First-principles data

bare (100) face of TiN, H2 adsorbed on a full inhibitor layer of butanal (bound by butanal → C4H7O* + ½ H2; 5.6 per nm²), surface cell area 1.78 nm², p = 10 Pa by transition-state theory on r2SCAN+rVV10 (remark: this method missed its lab check on layers' densities and losses) => log10 of the equilibrium fractional coverage by the intact molecule at 250 °C, ignoring reactions -9.7
amorphous HfO2 surface with an OH density of 6.7 nm⁻², Si3H8 adsorbed, surface cell area 1.19 nm², p = 10 Pa by transition-state theory on ωB97M-V//r2SCAN+rVV10 (remark: not checked against measurements; one patch of a glass that a learned potential made) => log10 of the equilibrium fractional coverage by the intact molecule at 250 °C, ignoring reactions -5.2
bare Cu(111) surface, (cyclopentadienyl)tris(dimethylamido)hafnium adsorbed on a full inhibitor layer of (dimethylamino)dimethyl(octyl)silane (bound by SiMe2(nOct)(NMe2) → SiC12H28N* + ½ H2; 1.3 per nm²), less one molecule per cell,, surface cell area 1.48 nm², p = 10 Pa by transition-state theory on r2SCAN+rVV10 (remark: not checked against measurements; with estimated vibrations) => log10 of the equilibrium fractional coverage by the intact molecule at 250 °C, ignoring reactions -2.4
bare W(110) surface, MoCl5 adsorbed on a full inhibitor layer of 1,2-ethanedithiol (bound by ethanedithiol → C2H5S2* + ½ H2; 3.4 per nm²), less one molecule per cell,, surface cell area 1.48 nm², p = 10 Pa by transition-state theory on optB88-vdW//r2SCAN+rVV10 (remark: not checked against measurements; the inhibitors move aside, over an unknown barrier; with estimated vibrations) => log10 of the equilibrium fractional coverage by the intact molecule at 400 °C, ignoring reactions 0.0
bare Ru(0001), HfCl4 adsorbed on a full inhibitor layer of 1,2-ethanedithiol (bound by ethanedithiol → C2H5S2* + ½ H2; 3.2 per nm²), less one molecule per cell,, 1.57 nm² cell, gas at 10 Pa by transition-state theory on r2SCAN+rVV10 (remark: not checked against measurements; with estimated vibrations) => log10 of the equilibrium fractional coverage by the intact molecule at 250 °C, ignoring reactions 0.0
α-cristobalite SiO2(101) with 4.9 Q³ silanols per nm², tricarbonyl(trimethylenemethane)ruthenium adsorbed on a full inhibitor layer of (dimethylamino)trimethylsilane (bound by SiMe3(NMe2) + H* → SiC3H9* + C2H7N; 2.5 per nm²), less one molecule per cell,, surface cell area 1.63 nm², p = 10 Pa by transition-state theory on HSE06-D3(BJ)//r2SCAN+rVV10 (remark: not checked against measurements; with estimated vibrations) => log10 of the equilibrium fractional coverage by the intact molecule at 250 °C, ignoring reactions -7.0